Simulation summary

(111) facet of In₂O₃ in the bixbyite structure, hydroxylated to 3.4 bridging OH per nm², Cl atom (bonded to In of the surface) of reacted HfCl4 (split into Cl3Hf (on In and O) and Cl (on In)), coverage 0.56 per nm² | r²SCAN+rVV10 (remark: other products may be lower) | Cl(adsorbate)-In(surface) bond distance: 2.44 Å | height h above the top non-H atom of the adsorbate-free slab: 0.6 Å